DFT results

WMoSe4, sheet, +1.5% uniaxial strain along a shortest lattice vector; GLLB-SC; mean electron effective mass: 0.42 m_e
MgCd2ZnO4 (P3m1); DFT-PBEsol; mean electron effective mass: 0.10 m_e
ordered Sc₀.₅In₀.₅N (Pmm2), +1.5% biaxial strain in (001), no Poisson relaxation; DFT-PBE; mean electron effective mass: 0.18 m_e
PbGeTi2O6 (I4mm); DFT-PBE (remark: doubtful); mean electron effective mass: 1.40 m_e